{"compound": "C4H4Cl2", "space_group": "P-1", "method": "vdW-DF-cx", "directional harmonic mean hole mass ⟨1/mh*⟩⁻¹ [m_0]": 3.575}
{"compound": "minium (lead(II,IV) oxide)", "system": "-1.2% [110] uniaxial strain", "method": "r2SCAN", "directional harmonic mean hole mass ⟨1/mh*⟩⁻¹ [m_0]": 1.114, "E_strained − E_unstrained [meV atom⁻¹]": 0.726, "uniaxial normal stress (compression negative) [GPa]": -0.828}
{"compound": "ZnPbSSe", "space_group": "Cm", "method": "r2SCAN", "directional harmonic mean hole mass ⟨1/mh*⟩⁻¹ [m_0]": 0.373}
{"compound": "Nb2FeS6", "space_group": "Cm", "method": "vdW-DF-C09", "remark": "doubtful", "directional harmonic mean hole mass ⟨1/mh*⟩⁻¹ [m_0]": 2.067}